Computed values

| compound | symmetry | system | functional | remark | result | experimental value |
|---|---|---|---|---|---|---|
| ordered Sn0.5Ge0.5S | #11 | - | LDA (VWN) | - | calculated VBM–CBM gap 0.73 eV | - |
| MnFeNi2(100) slab | #119 | 5.3 Å thick film | GGA-PBE | - | spin polarization around the Fermi energy -46.64 %; maximum spin magnetic moment on a single atom 3.789 μ_B | - |
| CoNi2Si6 | #164 | gold dopant on a cobalt site, 1-in-4 replacement | PET-OMat-S (machine-learned potential) | - | substitution energy 2.62 eV | - |
| ZrO2 (zirconium dioxide) | - | (100) surface slab, ~8 Å thick, outermost O replaced by Se | HSE06@PBE | - | calculated VBM–CBM gap 3.03 eV | - |
| cuprite (copper(I) oxide) | - | - | PBE+U+D3(BJ) | - | calculated VBM–CBM gap 0.81 eV | band gap = 2.1 eV (298 K) |
| LiIr3(100) slab | #44 | 8.0 Å thick film | PET-OMat-S (machine-learned potential) | - | surface energy 2.47 J m⁻² | - |
| B2 cesium chloride(110) slab | - | 11.5 Å thick film | revPBE | - | electron affinity (EA) 0.89 eV | - |
| HfZr3C2Si2 | #6 | - | MACE-MPA-0 (machine-learned potential) | - | arithmetic mean of the Voigt and Reuss shear moduli 83.60 GPa; Young's modulus (Voigt–Reuss–Hill average) 212.1 GPa; highest Γ-point phonon frequency of the simulation cell 357.5 1/cm; Poisson's ratio (Voigt–Reuss–Hill average) 0.268; longitudinal sound speed in the polycrystalline material 5.899 km s⁻¹; polycrystalline transverse sound velocity 3.320 km s⁻¹ | - |
| ordered InSb0.5As0.5(010) slab | #8 | 13.4 Å thick film | GGA-PBEsol | - | surface energy 0.48 J m⁻² | - |
| Ta2VOs | #225 | neutral vanadium antisite on the tantalum site, 32 atoms per supercell, pure elements as reference | PET-OMat-S (machine-learned potential) | - | ΔEf 0.27 eV | - |
| Sn5Ge2Si5 | #25 | arsenic dopant on a silicon site (site 4 of 5), 1-in-10 replacement | vdW-DF-cx | - | calculated ε(lowest unoccupied) − ε(highest occupied) 0.000 eV | - |
| Hf2CH | R-3m | O substituting for C, 1 in 7 | GGA-PBEsol | - | density of electronic states g(E) within roughly 0.4 eV on either side of the Fermi level 0.431 states/eV per atom | - |
| Al4AsP3 | P-43m | - | LDA | doubtful: it includes the strain energy of another functional's geometry | heat of formation -0.56 eV/atom | - |
| SrCa3Pb2Ti2O12 | P-4 | - | MACE-MPA-0 (machine-learned potential) | - | highest Γ-point phonon frequency of the simulation cell 723.5 1/cm | - |
| HfGeO4 (hafnium germanate) | #65 | (100) surface plane, 13.0 Å thick film | GGA-PBEsol | - | surface energy 1.01 J m⁻² | - |
| YInAlN3 | #156 | - | r²SCAN | - | calculated largest gap near EF 2.058 eV; calculated ε(lowest unoccupied) − ε(highest occupied) 2.058 eV | - |
| NbW2MoSe8 | P-6m2 | neutral Mo-on-W antisite, 36-atom cell, from the pure elements | optB88-vdW | doubtful: it includes the strain energy of another functional's geometry | ΔEf -0.41 eV | - |
| TiSi (titanium monosilicide) | - | (010) surface slab, ~10 Å thick, outermost Ti replaced by Zr | LDA | - | work function Φ 3.51 eV | - |
| In4Ga2TeSe5 | Cm | sheet, 2 layers | r2SCAN+rVV10 | doubtful | ionization energy 5.71 eV | - |
| InGa2Al2P5 | #44 | - | PBE+D3 | - | orientationally averaged effective hole mass (harmonic average) 0.287 m₀ | - |
| w-boron nitride(11-20) slab | - | 6.4 Å thick film | GGA-PBE | doubtful: it includes the strain energy of another functional's geometry | surface energy 2.45 J m⁻² | - |
| MgGeN2 (magnesium germanium nitride) | #156 | (11-20) surface plane, 4.8 Å thick film | GGA-PBEsol | - | surface energy 1.39 J m⁻² | - |
| Sb2Se3 (antimony triselenide) | - | neutral selenium vacancy defect (site 2 of 3) in a sheet, in the selenium-rich limit, using a cell of 30 atoms | WC | - | ΔEf 1.44 eV | - |
| TiSnS4 | #22 | - | PET-OMAD-S (machine-learned potential) | - | atomic volume 23.8 Å³ per atom | - |